## CuPd$_2$Fe (P4/mmm, tetragonal)
HISS results
mean density of states in a window of roughly ±0.4 eV centred on E$_F$: 0.235 states/eV per atom
near-E$_F$ spin polarization: -29.28 %
highest spin magnetic moment among all atomic sites: 3.512 μ_B

## NbSi$_2$C$_3$ (Imm2, orthorhombic), (010) surface, 9.7 Å thin film
HSEsol results
remark: doubtful: it includes the strain energy of another functional's geometry
surface energy: 1.88 J m-2

## Zn$_3$Au$_4$Ni (P4/mmm, tetragonal), (110) surface, 6.6 Å thin film
DFT (r2SCAN) results
mean NN distance: 2.651 Å
film thickness (nucleus to nucleus): 4.726 Å
minimum atomic pair distance r$_{min}$: 2.581 Å

## CdBeSe$_2$ (I-42d, tetragonal), (110) surface, 6.0 Å thin film
DFT (PBEsol) results
surface energy: 0.47 J m-2

## AlBNP (Pmc2$_1$, orthorhombic), substitutional Ga on the B site, 1 out of 8
hybrid DFT (HSE06) results
computed width of the largest electronic gap close to E$_F$: 1.737 eV
computed energy of the lowest unoccupied state relative to the highest occupied state: 1.737 eV

## SnAu$_5$ (R32, rhombohedral), substitutional Sc on the Sn site, 1 out of 4
DFT (r2SCAN) results
mean density of states in a window of roughly ±0.4 eV centred on E$_F$: 0.299 states/eV per atom

## W$_3$Ta$_2$Ti (P4/mmm, tetragonal), substitutional Hf on the Ta site, 1 out of 8
DFT (r2SCAN) results
mean density of states in a window of roughly ±0.4 eV centred on E$_F$: 1.081 states/eV per atom

## Sc2AsS (R-3m), (11-20) surface, 5.6 Å film
hybrid DFT (HSE06) results
computed bandgap energy: 0.00 eV

## CoIr$_6$Ru$_5$ (Immm, orthorhombic), (001) surface, 5.7 Å thin film
DFT (PBEsol) results
surface energy: 3.55 J m-2

## AlCoLa$_2$O$_6$ (R-3, rhombohedral)
r²SCAN+rVV10 results
m$_h$* (harmonic average over directions): 3.355 mₑ

## IrTaSi (Pnma, orthorhombic), substitutional Bi on the Ir site, 1 out of 8
DFT-LDA results
mean density of states in a window of roughly ±0.4 eV centred on E$_F$: 0.449 states/eV per atom

## TaInBaO$_5$ (C2/c, monoclinic), (110) surface, 11.0 Å thin film
hybrid DFT (HSE06) results
computed bandgap energy: 4.21 eV

## TaVRuAl (F-43m)
PBEsol+DMFT results
maximum long-time d-shell magnetic moment in the paramagnetic phase: 2.430 μ_B
largest instantaneous d-electron local moment: 2.809 μ_B

## Cu$_8$Ag (R-3, rhombohedral)
r²SCAN+D4 results
formation energy: 0.06 eV atom⁻¹

## V$_2$Ti (I4/mmm, tetragonal), (110) surface, 4.3 Å thin film
hybrid DFT (HSE06) results
computed bandgap energy: 0.00 eV

## RbCdSbBr3Cl3 (#1)
PET-OMat-S (machine-learned potential) results
v$_t$ (polycrystal): 1.109 km s⁻¹
θ$_D$^el: 111.3 K

## LiNbO3-type magnesium metastannate
DFT (r2SCAN) results
computed minimum vertical band gap: 3.287 eV

## Cd2PbGeP4 (I-4)
PET-MAD-S 1.6+D3(BJ) (machine-learned potential) results
formation energy: -0.06 eV atom⁻¹

## Co3Pt2NiSi3 (P3m1), (11-20) surface, 3.8 Å film
PBEsol+DMFT results
maximum long-time d-shell magnetic moment in the paramagnetic phase: 1.055 μ_B
largest instantaneous d-electron local moment: 1.630 μ_B
ratio of the quasiparticle effective mass to the band mass: 2.848

## Al$_2$MgBaSi (Imm2, orthorhombic), (010) surface, 9.2 Å thin film
hybrid DFT (HSE06) results
computed bandgap energy: 0.00 eV

## In$_4$SeS$_3$, two-dimensional (2D) nanosheet
rSCAN results
computed bandgap energy: 2.10 eV

## KPtF6 (R-3m), Sr substituting for K, 12.5% Sr
vdW-DF-C09 results
mean density of states in a window of roughly ±0.4 eV centred on E$_F$: 0.868 states/eV per atom

## In$_2$KClBr$_2$ (I4/mmm, tetragonal), (110) surface, 6.4 Å thin film
DFT (PBEsol) results
mean NN distance: 2.970 Å
film thickness (nucleus to nucleus): 3.349 Å
minimum atomic pair distance r$_{min}$: 2.942 Å

## In$_5$Ir (I4/mcm, tetragonal), (100) surface, 7.1 Å thin film
optB88-vdW results
computed bandgap energy: 0.00 eV

## ReAgKBr$_6$ (P312, trigonal)
TM results
remark: doubtful: it includes the strain energy of another functional's geometry
formation energy: -0.74 eV atom⁻¹

## Zn$_2$Cd$_2$Se$_3$Te (C2, monoclinic), substitutional Bi on the Te site, 1 out of 4
hybrid DFT (HSE06) results
computed energy of the lowest unoccupied state relative to the highest occupied state: 0.000 eV
highest spin magnetic moment among all atomic sites: 0.322 μ_B

## Zn$_4$Ni$_3$ (P6$_3$/m, hexagonal), substitutional In on the Zn site (next to 9 Ni and 3 Zn), 1 out of 16
r²SCAN+SOC results
mean density of states in a window of roughly ±0.4 eV centred on E$_F$: 0.500 states/eV per atom

## Pd$_{12}$ZrSc$_3$ (P4/mmm, tetragonal), substitutional Ti on the Sc site (site 2 of 2), 1 out of 6
DFT (PBEsol) results
mean density of states in a window of roughly ±0.4 eV centred on E$_F$: 0.539 states/eV per atom

## CuAg$_2$Mg$_4$ (R-3m, rhombohedral), substitutional Sn on the Mg site (11-fold site), 1 out of 16
AM05 results
mean density of states in a window of roughly ±0.4 eV centred on E$_F$: 0.332 states/eV per atom

## HgNaSe (C2/m, monoclinic)
r²SCAN-L results
electron effective mass: 0.25 mₑ

## B5N3P2 (R3m), neutral N vacancy (site 3 of 3), 40-atom cell, from the pure elements
PET-OMAD-S (machine-learned potential) results
formation energy: 4.10 eV

## Ni$_5$PdFe$_6$ (Cmmm, orthorhombic), neutral O in an interstitial position, 36-atom simulation cell, with respect to the elemental phases
hybrid DFT (HSE06) results
remark: doubtful: it includes the strain energy of another functional's geometry
formation energy: 0.87 eV